First-principles data

When Sc2TiInN [#123] is calculated with r2SCAN, the shear modulus of elasticity is 84.9 GPa, the Young's modulus is 207 GPa, the negative ratio of transverse to axial strain is 0.22, the volumetric mass density is 5.30 g/cm^3, the incompressibility K is 121 GPa and the universal anisotropy factor AU is 0.04.

We ran r2SCAN+rVV10 on HgCdSe2 [#31] and found that its Vzz at the Cd nucleus is 0.42 ×10²¹ V/m² and its ηQ(Cd) is 0.57.

When Sc11Pd4Al9 [#65] is calculated with r2SCAN, the resistivity–mean free path product along the worst axis is 54.1 ×10⁻¹⁶ Ω m².

We ran r2SCAN on FeNiRhZn [#216] and found that its avg. Bader vol. (Fe) is 10.6 Å^3, its avg. Bader vol. (Ni) is 12.1 Å^3, its avg. Bader vol. (Rh) is 16.6 Å^3 and its avg. Bader vol. (Zn) is 10.8 Å^3.

When Ca5Zn2N [#62] is calculated with r2SCAN, the formation energy is -0.4 eV/atom.

When Ti3RhAl2N [#227] is calculated with r2SCAN, the avg. Bader vol. (Ti) is 10.7 Å^3, the avg. Bader vol. (Rh) is 29.5 Å^3, the avg. Bader vol. (Al) is 10.3 Å^3 and the avg. Bader vol. (N) is 12.0 Å^3.

We ran r2SCAN on hcp Pd [P63/mmc] and found that its number of electrons in occupied 4d states per Pd atom is 9.3 and its palladium 4d band centre (filled states only, Fermi level at zero) is -2.54 eV.

We ran r2SCAN on Sc5Ru6Al [#71] and found that its CIE L* is 65, its CIELAB a* is 3, its CIE 1976 b* coordinate is -9 and its CIELAB chroma is 9.

When Hf3Ta2Ga3 [P63/mcm] is calculated with r2SCAN, the formation energy is -0.5 eV/atom.

When Nb3Se5Cl7 [#11] is calculated with r2SCAN+rVV10, the stiffness matrix element C11 is 19.5 GPa, the stiffness matrix element C12 is 10.7 GPa, the stiffness matrix element C13 is 12.7 GPa, the stiffness matrix element C22 is 87.8 GPa, the stiffness matrix element C23 is 12.6 GPa and the stiffness matrix element C33 is 28.5 GPa.

When RbPbVO5 [#15] is calculated with r2SCAN, the electron band mass is 0.96 m_0.

When La3Zn2Ga4 [#12] is calculated with r2SCAN, the resistivity–mean free path product along the worst axis is 43.7 ×10⁻¹⁶ Ω m².

We ran r2SCAN+rVV10 on RbGaThBr6 [#163] and found that its magnitude of the Ga quadrupole coupling constant is 1.46 MHz, its highest Ga NQR frequency is 0.729 MHz, its Vzz at the Th nucleus is 2.41 ×10²¹ V/m², its ηQ(Th) is 0.00, its magnitude of the Th quadrupole coupling constant is 181 MHz and its highest Th NQR frequency is 54.4 MHz.

We ran r2SCAN on Fe6AlSi5 [#71] and found that its atomic volume is 10 Å^3/atom.

We ran r2SCAN with spin–orbit coupling on CuTe2Br [#14] and found that its valence-band spin splitting Δv is 0.00 meV, its linear-in-k valence-band spin-splitting parameter is 0.00 eV Å, its spin splitting of the conduction band is 0.00 meV and its linear spin-splitting coefficient of the conduction band is 0.00 eV Å.

We ran r2SCAN on BaLaPd2 [#11] and found that its stiffness matrix element C46 is 2.6 GPa.